First-principles data

Rb<sub>2</sub>Tl<sub>3</sub>OsO<sub>6</sub> in C2/m, #12 by r²SCAN → μ_0M_s 0.052 T, Fermi-level spin polarization 100 %
Na<sub>4</sub>La<sub>3</sub>NpTe<sub>8</sub> in R-3m, #166 by r²SCAN+rVV10 → μ_0M_s 0.086 T
La<sub>2</sub>Fe in C2/m, #12 by r²SCAN → μ_0M_s 0.24 T, Fermi-level spin polarization 10 %
CrZrS2Br2 in Pmm2 by r²SCAN+rVV10 → μ_0M_s 0.25 T, Fermi-level spin polarization -65 %
Ta<sub>2</sub>MnRu<sub>5</sub>B<sub>2</sub> in P4/mbm, #127 by r²SCAN → μ_0M_s 0.26 T, Fermi-level spin polarization 43 %
Sr<sub>2</sub>Ni<sub>2</sub>GeN in Immm, #71 by r²SCAN → μ_0M_s 0.11 T, Fermi-level spin polarization -48 %
Rb<sub>4</sub>NaZn<sub>3</sub>F<sub>12</sub> in Im-3m, #229 by r²SCAN → μ_0M_s 0.041 T, Fermi-level spin polarization -100 %
Sc2Rh3O8 in C2/m by r²SCAN → μ_0M_s 0.078 T, Fermi-level spin polarization -77 %
ZrTiAu<sub>4</sub> in P4/mmm, #123 by r²SCAN → μ_0M_s 0.037 T, Fermi-level spin polarization 33 %
Ca<sub>5</sub>Ga<sub>2</sub>Ge in I4/mcm, #140 by r²SCAN → μ_0M_s 0.033 T, Fermi-level spin polarization 18 %
Pd<sub>2</sub>RhO<sub>6</sub> in P4<sub>2</sub>/mnm, #136 by r²SCAN → μ_0M_s 0.20 T, Fermi-level spin polarization -44 %
NiMnIO6 in C2/c by r²SCAN+U → μ_0M_s 0.72 T
RuBr2Cl in Amm2 by r²SCAN+rVV10 → μ_0M_s 0.042 T, Fermi-level spin polarization -60 %
C<sub>28</sub>H<sub>32</sub>MnN<sub>10</sub>O<sub>8</sub> in P-1, #2 by r²SCAN+rVV10 → μ_0M_s 0.079 T
BaV(BO3)2 in R-3 by r²SCAN+U → μ_0M_s 0.099 T
Ag<sub>3</sub>IrBr<sub>7</sub> in Cm, #8 by r²SCAN+rVV10 → μ_0M_s 0.036 T, Fermi-level spin polarization -10 %